Simulation summary

| Formula | Symmetry | System | Method | Remark | Result |
|---|---|---|---|---|---|
| Cs2NiF5 | P4/mmm | - | DFT-PBEsol | - | polycrystalline transverse sound velocity 1.841 km s⁻¹; elastic Debye temperature θD 223.1 K |
| Ba2SrMg2As4 | C2/m | - | r2SCANh | - | formation energy referenced to the C2/m phases of Ba3Mg2As4 and Sr3Mg2As4 -14.36 meV per atom |
| LuInSe2 | Amm2, No. 38 | - | DFT-HSE06 | - | calculated energy band gap 0.3 eV |
| Sn2Ge3Si3 | R3m, No. 160 | - | DFT-r2SCAN | - | ΔEf 0.1 eV atom⁻¹ |
| PdAu2Cu9 | P-3m1, No. 164 | - | DFT-HSE06 | - | D(E) averaged from about 0.4 eV below to about 0.4 eV above EF 0.200 states/eV per atom |
| Nb2Ta2GeSi | P4mm, No. 99 | - | DFT-PBEsol | - | D(E) averaged from about 0.2 eV below to about 0.2 eV above EF 0.530 states/eV per atom |
| Ge4SSe2Te | C2/m | - | HISS | doubtful | directional harmonic mean hole mass ⟨1/mh*⟩⁻¹ 0.053 m0 |
| Zr2Pt2GaAs | I-42d, No. 122 | - | DFT-PBEsol | doubtful | mean high-frequency relative permittivity 18.64; directionally averaged lattice thermal conductivity κL at 300 K 11.06 W/(m K); phonon thermal conductivity κph in the plane normal to c at 300 K 11.21 W/(m K); c-axis phonon thermal conductivity κph at T = 300 K 10.78 W/(m K); κl,avg (300 K, no isotope scattering) 11.22 W/(m K); polarization-averaged long-wavelength refractive index 4.317 |
| W4Ru | I4/mmm, No. 139 | same cell size and shape as W4Ag | rev-vdW-DF2 | - | D(E) averaged from about 0.2 eV below to about 0.2 eV above EF 1.179 states/eV per atom |
| Pt2Pd2Cd | Immm, No. 71 | - | DFT-r2SCAN | without LO-TO splitting | ω_max(Γ) 182 cm⁻¹ |
| CdPb3S3Se | R3m | - | sX-LDA | - | calculated lowest direct bandgap 1.553 eV |
| Rb2TlPO4 | I-42m, No. 121 | - | HSEsol | - | calculated energy band gap 4.5 eV |